Computed values

When V2O3F [No. 38] is calculated with r2SCAN+U fit to orders, the spin stiffness D (fit to magnetic orderings) is 169 meV Å².